First-principles data

We ran r2SCAN+rVV10 on a Hf atom (bonded to 4 N, and to 2 O of the surface) of intact adsorbed Hf(NEtMe)4 on pristine monoclinic ZrO2(-111) (coverage 0.75 per nm²) and found that its shortest bond length Hf-N is 2.06 Å, its longest bond length Hf-N is 2.30 Å, its shortest bond length Hf-O (to the surface) is 2.15 Å, its longest bond length Hf-O (to the surface) is 2.37 Å and its height above the adsorbate-free surface's top heavy atom is 1.6 Å. We ran r2SCAN+rVV10 on a Hf atom (in C6H18HfN3; bonded to 3 N, and to 2 As of the surface) of the adsorbed product of the step Hf(NMe2)4 → Hf(NMe2)3* + NMe2* on bare GaAs(110) (coverage 0.74 per nm²) (remark: the product may have lower forms) and found that its shortest bond length Hf-N is 1.99 Å, its longest bond length Hf-N is 2.22 Å, its shortest bond length Hf-As (to the surface) is 2.69 Å, its longest bond length Hf-As (to the surface) is 3.25 Å and its height above the adsorbate-free surface's top heavy atom is 1.7 Å.